According to r²SCAN, Al<sub>2</sub>Ni<sub>3</sub>CuTi<sub>2</sub> (space group P-4m2, tetragonal) has an ab-plane electron-phonon resistivity at 300 K of 43.08 uOhm cm, an e-ph resistivity at 300 K (I ∥ c) of 41.85 uOhm cm, a λ<sub>e</sub>-ph of 0.504 and an electron mean free path λ (300 K) of 2.982 nm.
According to r²SCAN, VTi<sub>7</sub>C<sub>4</sub> (space group R3m, rhombohedral) (remark: doubtful) has an ab-plane electron-phonon resistivity at 300 K of 52.45 uOhm cm, an e-ph resistivity at 300 K (I ∥ c) of 68.58 uOhm cm, a λ<sub>e</sub>-ph of 0.179 and an electron mean free path λ (300 K) of 8.092 nm.
At the r²SCAN level, CuCaBa (space group P4/nmm, tetragonal) (constrained to the BaCaZn lattice) shows an ab-plane electron-phonon resistivity at 300 K of 44.93 uOhm cm, an e-ph resistivity at 300 K (I ∥ c) of 47.88 uOhm cm, a λ<sub>e</sub>-ph of 0.503 and an electron mean free path λ (300 K) of 4.798 nm.
At the GGA-PBEsol level, Ni<sub>2</sub>ZrSi<sub>2</sub> (space group I4/mmm, tetragonal) shows an ab-plane electron-phonon resistivity at 300 K of 15.42 uOhm cm, an e-ph resistivity at 300 K (I ∥ c) of 8.601 uOhm cm, a λ<sub>e</sub>-ph of 0.281 and an electron mean free path λ (300 K) of 8.666 nm.
According to r²SCAN, CoNbSi (space group P4/nmm, tetragonal) has an ab-plane electron-phonon resistivity at 300 K of 23.90 uOhm cm, an e-ph resistivity at 300 K (I ∥ c) of 33.07 uOhm cm, a λ<sub>e</sub>-ph of 0.176 and an electron mean free path λ (300 K) of 9.401 nm.
According to r²SCAN, Zr<sub>4</sub>C<sub>2</sub>SbS (space group P-6m2, hexagonal) has an ab-plane electron-phonon resistivity at 300 K of 25.73 uOhm cm, a λ<sub>e</sub>-ph of 0.491 and an electron mean free path λ (300 K) of 6.737 nm.
At the r²SCAN level, Mo<sub>2</sub>W<sub>4</sub>VTa (space group P-4m2, tetragonal) shows an ab-plane electron-phonon resistivity at 300 K of 4.883 uOhm cm, an e-ph resistivity at 300 K (I ∥ c) of 4.694 uOhm cm, a λ<sub>e</sub>-ph of 0.208 and an electron mean free path λ (300 K) of 20.55 nm.
According to r²SCAN, SnAgTi<sub>6</sub> (space group P-6m2, hexagonal) (remark: doubtful) has an ab-plane electron-phonon resistivity at 300 K of 111.0 uOhm cm, an e-ph resistivity at 300 K (I ∥ c) of 186.7 uOhm cm, a λ<sub>e</sub>-ph of 0.371 and an electron mean free path λ (300 K) of 2.149 nm.